Simulation summary

FeSb2 in Pnnm by DFT (r2SCAN) -> states at Fermi level with spin-orbit coupling 0.18 per eV per atom
PtS4Se2Ta2 in C2/m by r2SCAN+rVV10 -> states at Fermi level with spin-orbit coupling 0.14 per eV per atom
B2CNi2Yb in I4/mmm by DFT (r2SCAN) -> states at Fermi level with spin-orbit coupling 0.76 per eV per atom
TeTi3 in I-4 by DFT (r2SCAN) -> states at Fermi level with spin-orbit coupling 0.70 per eV per atom